{"formula": "the reaction RuO(CH3)F3* + H* → RuOF3* + CH4* on Ru(0001)", "xc": "rev-vdW-DF2", "remark": "this method missed its lab check; a much lower path may exist; the saddle is mainly another motion than the bond's breaking", "activation barrier from the separately adsorbed reactants [eV]": 1.28}
{"formula": "Ti substituting for Al at the Σ3 (111)[1-10] symmetric tilt grain boundary in CsCl-type NiAl", "case": "most stable site, one solute atom per 0.57 nm²", "xc": "r2SCAN meta-GGA", "shortest Ti-Ni distance from the solute [Å]": 2.40, "shortest Ti-Al distance from the solute [Å]": 2.91, "Bader charge of the Ti solute [e]": 1.39, "Voronoi volume of the Ti solute [Å³]": 13.1}